When Ir(Me-amd)(CO)2* → Ir(CH3NC(CH3)NCH2)(CO)2* + H* over Ir(111) at 7.4 preadsorbed O per nm² (1.61 nm² cell, Me-amd: N,N'-dimethylacetamidinate) is calculated with rev-vdW-DF2 (remark: this method missed its lab check on clean surfaces' barriers), the transition-state energy relative to the adsorbed reactant is 0.63 eV, the TS energy vs. gas-phase reactant is -1.64 eV and the change in apparent activation energy relative to the clean surface, both measured from the gas phase is 1.28 eV. When decomposition of adsorbed Ru(CO)4 to adsorbed Ru(CO)3 and adsorbed CO on Ru(0001) with 5.9 preadsorbed O atoms per nm² (1.02 nm² of surface per periodic cell) is calculated with rev-vdW-DF2 (remark: this method missed its lab check on clean surfaces' barriers; the layer rearranges into a higher form than its reference, and a lower one may exist), the transition-state energy relative to the adsorbed reactant is 0.16 eV and the TS energy vs. gas-phase reactant is -2.89 eV. When (CH3)3CNH2* decomposition to CH3C(CH2)(CH3)NH2* + H* over Mo(110) in the presence of coadsorbed ethylcyclopentadienyl (EtCp) at 2.3 nm⁻² (1.75 nm² of surface per periodic cell) is calculated with optB88-vdW//rev-vdW-DF2 (remark: the same calculation in rev-vdW-DF2 missed its lab check on clean surfaces' barriers), the transition-state energy relative to the adsorbed reactant is 0.89 eV. We ran optB88-vdW//rev-vdW-DF2 on dissociation of adsorbed Rh(CF3C(O)CC(CF3)O) into Rh* and CF3C(O)CC(CF3)O* on Rh(100) (remark: the same calculation in rev-vdW-DF2 missed its lab check; a bond is so stretched that an adsorbate may be little more than its pieces; a ligand is bound by another atom than usual) and found that its transition-state energy relative to the adsorbed reactant is 0.68 eV.